Computed values

Rb4Cu3AuO8 in Cm by MACE-MPA-0 (machine-learned potential) -> bulk modulus B0 35 GPa
TaIr2Cu in I4/mmm, no. 139, ruthenium dopant on an iridium site, on 1 of 16 sublattice sites by MGGAC -> mean density of states in a window of roughly ±0.4 eV centred on EF 0.540 states/eV per atom
Li4Nb4SO7 in Cm, no. 8 by DFT (r2SCAN) -> harmonic mean of the directional hole effective masses 0.726 mₑ, mixing energy relative to LiNbO2 and LiNbS2 in the P63/mmc structure 73.19 meV/atom
MnGaAl in P4_2/mmc, no. 131, neutral gallium vacancy, 24 atoms/cell by PBEsol+DMFT -> largest screened d-shell local moment in the paramagnetic phase 2.072 μ_B, largest instantaneous d-shell magnetic moment 2.676 μ_B
KHSe3 in P-1 by DFT (PBEsol) -> harmonic mean of the directional hole effective masses 0.542 mₑ, G_VRH 7.43 GPa, polycrystalline Young's modulus (Hill) 19.11 GPa, ν_VRH 0.286, vL (polycrystal) 2.622 km/s
BaZnAlSi2 in I-4m2, no. 119, (100) surface plane, 8.9 Å slab by HSEsol (remark: doubtful: it includes the strain energy of another functional's geometry) -> specific surface energy 0.77 J/m²
zirconium monosulfide in P4/nmm, no. 129, lithium dopant on a zirconium site, doped with 12.5% lithium by hybrid DFT (HSE06) -> mean density of states in a window of roughly ±0.4 eV centred on EF 0.366 states/eV per atom
Ti8FeCoRh2 in I4/mmm, no. 139 by DFT (r2SCAN) -> cell volume per atom 14.7 Å^3/atom
wolframite-type indium orthovanadate in P2/c, no. 13, hafnium dopant on an indium site, on 1 of 4 sublattice sites by mBJ -> computed maximum gap around the Fermi energy 1.450 eV, computed HOMO-LUMO energy gap ΔEHL 0.969 eV
Ti2Sn3SSe9 in P1, P substituting for Se (site 6 of 9), 1 in 18 by DFT (LDA) (remark: doubtful: it includes the strain energy of another functional's geometry) -> energy of substitution 1.49 eV
PdTl2 in I4/mcm, no. 140, (101) surface plane, 4.4 Å slab by DFT (r2SCAN) -> mean density of states in a window of roughly ±0.2 eV centred on EF 0.408 states/eV per atom
inverse Heusler Fe2CoGe, lithium dopant on a germanium site, on 1 of 8 sublattice sites by PBEsol+DMFT -> largest screened d-shell local moment in the paramagnetic phase 2.434 μ_B, largest instantaneous d-shell magnetic moment 2.666 μ_B
Sc6CuTe2 in P-62m, I substituting for Te, 1 in 6 by hybrid DFT (HSE06) -> mean density of states in a window of roughly ±0.4 eV centred on EF 0.690 states/eV per atom
ordered Cd0.625Zn0.375Se in P3m1, no. 156, neutral interstitial zinc, 48 atoms/cell by rev-vdW-DF2 -> computed HOMO-LUMO energy gap ΔEHL 0.085 eV
CaPb4S5 in Immm, (100) surface, 8.3 Å film by DFT (r2SCAN) -> computed smallest valence-to-conduction band gap at the same k-point 1.985 eV
ordered Ge1.5Si5.5C in P1, no. 1, nitrogen dopant on a carbon site (next to 4 Si), on 1 of 4 sublattice sites by r2SCAN+SOC (remark: doubtful: it includes the strain energy of another functional's geometry) -> energy of substitution -0.96 eV
Co5Cu in Pm, no. 6 by DFT (r2SCAN) -> cell volume per atom 10.8 Å^3/atom
NiPS in P21/c, (010) surface, 10.9 Å film by HSE12s (remark: doubtful) -> computed bandgap 0.24 eV
Y3Pt2Ni, (110) slab, ≈12-Å-thick layer, film plane {110} in the underlying cubic frame, outermost Pt exchanged for Ir by SG4 -> work function φ 3.27 eV
MgCd2Zn3S6 in Cm, Li substituting for Zn (site 1 of 3), 1 in 9 by hybrid DFT (HSE06) (remark: doubtful: the k-mesh, or the interpolation on it, may be too coarse) -> computed maximum gap around the Fermi energy 3.001 eV
PdNi5Se8 in I-4m2, neutral Ni vacancy (6-fold site), 28-atom cell by DFT (r2SCAN) -> mean density of states in a window of roughly ±0.4 eV centred on EF 0.596 states/eV per atom
FePd3Au in C2/c, (001) surface, 4.5 Å film by DFT (r2SCAN) -> computed bandgap 0.00 eV
AgCrTe2 in R-3m, (11-20) surface, 5.9 Å film by DFT (r2SCAN) -> specific surface energy 0.48 J/m²
Cu2Bi2O2SSe in P4mm by MACE-MPA-0+D3(BJ) (machine-learned potential) -> C44 32.21 GPa, ν_VRH 0.335
La2RuZn3 in R-3m, no. 166, neutral zinc antisite on the lanthanum site, 24-atom simulation cell, with respect to the elemental phases by hybrid DFT (HSE06) (remark: doubtful: it includes the strain energy of another functional's geometry) -> E_form 0.30 eV
Sc2ZnO4 in Fd-3m, no. 227, lead dopant on a scandium site, on 1 of 8 sublattice sites by hybrid DFT (HSE06) -> computed maximum gap around the Fermi energy 2.349 eV, computed HOMO-LUMO energy gap ΔEHL 0.000 eV
Rb2TiBr4I2 in C2/m, no. 12, (110) surface plane, 12.4 Å slab by DFT (r2SCAN) -> computed smallest valence-to-conduction band gap at the same k-point 1.510 eV
Ti5Nb3C4 in Cm, no. 8, neutral boron interstitial, 24-atom simulation cell, with respect to the elemental phases by DFT (LDA) (remark: doubtful: it includes the strain energy of another functional's geometry) -> E_form -1.44 eV
VPd12Ag3 in P4/mmm, no. 123, neutral silver vacancy (site 2 of 2), 32-atom simulation cell, with respect to the elemental phases by WC (remark: doubtful: it includes the strain energy of another functional's geometry) -> E_form 1.75 eV
MgCu2Se2, (11-20) slab, ~8 Å thick, indexed on the ordered crystal's axes, outermost Se replaced by S by HSE12 -> electron affinity χ 3.30 eV
Y4Ag in I4/mmm, no. 139, neutral yttrium vacancy (4-fold site), 25-atom supercell, Ag-rich conditions by MACE-MPA-0 (machine-learned potential) -> E_form 1.50 eV
W2TiMoS8 in Pmm2, no. 25, phosphorus dopant on a sulfur site (next to 2 Mo and 1 W), on 1 of 32 sublattice sites by GFN1-xTB (tight binding) -> mean density of states in a window of roughly ±0.4 eV centred on EF 0.507 states/eV per atom